Computed values

## BaCrCl4 (C2/m)
DFT-HSE06 results
theoretical Eg^dir: 4.34 eV

## trigonal AcGaNpO6 (actinium gallium neptunium oxide) (P312)
r2SCAN shifted to the HSE06 gap results
optical absorption edge at 1 μm⁻¹ (direct transitions only): 3.86 eV
theoretical E_onset − Eg: 0.26 eV
optical absorption edge at 10 μm⁻¹ (direct transitions only): 4.59 eV
coefficient of direct absorption for 589 nm light: 0.00 per μm
photovoltaic efficiency limit of a 0.5 μm film from direct optical transitions: 0.4 %